Within SG4, the yttrium scandium sulfide YScS (space group No. 129) (remark: without LO-TO splitting) is found to have a highest-frequency Γ mode without LO–TO splitting of 318 cm-1.

Within PBEsol, Ba3ZnO4 (space group Amm2) (remark: without LO-TO splitting) is found to have a highest-frequency Γ mode without LO–TO splitting of 481 cm-1.

intermetallic Cr5Mo4Fe (space group No. 123) was studied in SevenNet-l3i5 (machine-learned potential) (remark: without LO-TO splitting), where its highest-frequency Γ mode without LO–TO splitting equals 274 cm-1.

ordered FrNa0.5Li0.5S (space group No. 115) was studied in PET-MAD-S 1.6 (machine-learned potential) (remark: without LO-TO splitting), where its highest-frequency Γ mode without LO–TO splitting equals 285 cm-1.

GaSiSbN4 (space group No. 146) was studied in PET-MAD-S 1.6 (machine-learned potential) (remark: without LO-TO splitting), where its highest-frequency Γ mode without LO–TO splitting equals 1193 cm-1.

Within MACE-MPA-0 (machine-learned potential), intermetallic MnRh3Al2 (space group No. 123) (remark: not the ground state; without LO-TO splitting) is found to have a highest-frequency Γ mode without LO–TO splitting of 338 cm-1.

Within HSE06, Ba3GaAlSn2 (space group Imm2) (remark: without LO-TO splitting) is found to have a highest-frequency Γ mode without LO–TO splitting of 332 cm-1.

the barium hafnium oxide BaHf4O9 (space group No. 59) was studied in CHGNet 0.3.0 (machine-learned potential) (remark: without LO-TO splitting), where its highest-frequency Γ mode without LO–TO splitting equals 833 cm-1.

intermetallic TiVIr6 (space group No. 187) was studied in PBEsol (remark: without LO-TO splitting), where its highest-frequency Γ mode without LO–TO splitting equals 263 cm-1.

Hf6WSi (space group Pm-3) was studied in SevenNet-0 (machine-learned potential) (remark: without LO-TO splitting), where its highest-frequency Γ mode without LO–TO splitting equals 163 cm-1.

the cerium nickel arsenide CeNiAs2 (space group No. 129) was studied in PET-OMat-S (machine-learned potential) (remark: without LO-TO splitting), where its highest-frequency Γ mode without LO–TO splitting equals 227 cm-1.

BaSrMgLaTe4 (space group No. 10) was studied in PET-OMat-S (machine-learned potential) (remark: without LO-TO splitting), where its highest-frequency Γ mode without LO–TO splitting equals 166 cm-1.

Within PBEsol, intermetallic UPt (space group No. 63) (biaxial ε_∥ = +3.6%, (001) plane) (remark: doubtful: a label or description may not fit the structure that was computed; without LO-TO splitting) is found to have a highest-frequency Γ mode without LO–TO splitting of 139 cm-1.

Within PBEsol, the cadmium platinum silicide Cd2Pt6Si (space group No. 12) (remark: without LO-TO splitting) is found to have a highest-frequency Γ mode without LO–TO splitting of 473 cm-1.

Within EAM (force field), Co10CuPd (space group Cm) (remark: without LO-TO splitting) is found to have a highest-frequency Γ mode without LO–TO splitting of 307 cm-1.

antiperovskite La3InO (space group No. 221) was studied in MACE-MPA-0 (machine-learned potential) (remark: without LO-TO splitting), where its highest-frequency Γ mode without LO–TO splitting equals 243 cm-1.

Within PET-OMAD-S (machine-learned potential), ZnCd3Ta2Pd18 (space group I4mm) (remark: without LO-TO splitting) is found to have a highest-frequency Γ mode without LO–TO splitting of 228 cm-1.

Within SevenNet-0 (machine-learned potential), SrTl2Se2O8 (space group No. 166) (remark: without LO-TO splitting) is found to have a highest-frequency Γ mode without LO–TO splitting of 831 cm-1.

Hg2NI (space group No. 194) was studied in PBEsol (remark: without LO-TO splitting), where its highest-frequency Γ mode without LO–TO splitting equals 662 cm-1.

intermetallic La2Pd2Sn (space group No. 127) was studied in PBEsol (remark: without LO-TO splitting), where its highest-frequency Γ mode without LO–TO splitting equals 152 cm-1.

Fe5GaSi2 (space group I4/mmm) was studied in PET-OMat-S (machine-learned potential) (remark: without LO-TO splitting), where its highest-frequency Γ mode without LO–TO splitting equals 358 cm-1.

Within PET-OMat-S (machine-learned potential), intermetallic Ce2Pt4ZnPb3 (space group No. 115) (remark: without LO-TO splitting) is found to have a highest-frequency Γ mode without LO–TO splitting of 164 cm-1.

Within PBEsol, intermetallic YRu2Hg3 (space group No. 191) (remark: without LO-TO splitting) is found to have a highest-frequency Γ mode without LO–TO splitting of 225 cm-1.

BAl4N2P3 (space group I-4m2) was studied in MACE-MPA-0 (machine-learned potential) (remark: without LO-TO splitting), where its highest-frequency Γ mode without LO–TO splitting equals 527 cm-1.

MgZnSe2 (space group P-6m2) (+3% uniaxial strain along [0001], other dimensions held) was studied in PBEsol (remark: without LO-TO splitting), where its highest-frequency Γ mode without LO–TO splitting equals 322 cm-1.

Within PBEsol, WPdTe3Se (space group No. 156) (remark: without LO-TO splitting) is found to have a highest-frequency Γ mode without LO–TO splitting of 223 cm-1.

intermetallic CaYIr2Ga (space group No. 44) was studied in PBEsol (remark: without LO-TO splitting), where its highest-frequency Γ mode without LO–TO splitting equals 233 cm-1.

intermetallic Nb4Pd3 (space group No. 191) was studied in PBEsol (remark: without LO-TO splitting), where its highest-frequency Γ mode without LO–TO splitting equals 327 cm-1.

Within PET-OMat-S (machine-learned potential), Sc5Ag4Si (space group P4/mmm) (remark: without LO-TO splitting) is found to have a highest-frequency Γ mode without LO–TO splitting of 267 cm-1.

Within PET-OMat-S (machine-learned potential), In4B3N2As5 (space group No. 160) (remark: without LO-TO splitting) is found to have a highest-frequency Γ mode without LO–TO splitting of 1043 cm-1.

CoNi2Zn (space group P4mm) was studied in PBEsol (remark: without LO-TO splitting), where its highest-frequency Γ mode without LO–TO splitting equals 294 cm-1.

Within PET-MAD-S 1.6 (machine-learned potential), cubic titanium(II) hydride (under uniaxial strain of -1% in the [110] direction) (remark: doubtful: the cells may differ in a second way, such as a distortion that only some of them made, so their differences needn't come from the stated change; without LO-TO splitting) is found to have a highest-frequency Γ mode without LO–TO splitting of 1335 cm-1.